Task: estimate the r²SCAN result for monoclinic AgBa₈Ga₂ in C2/m, No. 12 (remark: metallic, and in good metals electrons carry most of the heat).
Answer: bulk over shear modulus 1.68, longitudinal sound speed 2.33 km/s, transverse sound speed 1.34 km/s, mean sound speed 1.49 km/s, Debye temperature 125 K and minimum lattice thermal conductivity 0.22 W/(m K)